At the HSE06-D3(BJ)//r²SCAN+rVV10 level, the reaction O-H* + RuCpEt(CO)2 → O-RuEt(CO)2* + CpH (RuCpEt(CO)2 = dicarbonyl(cyclopentadienyl)(ethyl)ruthenium) on Cu2O(100) with a bridging OH density of 5.6 nm⁻², as a model of the native oxide on Cu (1.43 nm² surface unit cell) (remark: not checked against measurements) shows a ΔE_rxn (separated reactants → adsorbed products) of 0.62 eV, an overall energy change of reaction from isolated reactants to isolated products of 0.82 eV, a reaction energy between isolated reactants and isolated products, surface annealed of 0.63 eV and a ΔE_des (gaseous product) of 0.20 eV.

At the RPBE//rev-vdW-DF2 level, the reaction Ir(Me-amd)(CO)2* + H* → Ir(CO)2* + HMe-amd* on Ir(111) (HMe-amd: N,N'-dimethylacetamidine, Me-amd: N,N'-dimethylacetamidinate) (remark: this method puts whole depositions too far uphill) shows a ΔrE for separately adsorbed species of 0.38 eV.

According to rev-vdW-DF2, the reaction CH3N* → CH3* + N* on Si-terminated IrSi(011) (axes b < a < c) (remark: not checked against measurements) has a ΔrE for separately adsorbed species of 0.12 eV.

At the RPBE//r²SCAN+rVV10 level, the etch step (*Si)2(*SiH)SiF + F(g) → (*Si)2SiF2 + *SiH• (F• breaking the Si-Si dimer bond) on H-terminated Si(100)-(2×1), one H per dimer atom (surface unit cell of 1.18 nm²) (remark: not checked against measurements) shows a reaction energy with the separated reactants as the zero of energy of -3.58 eV.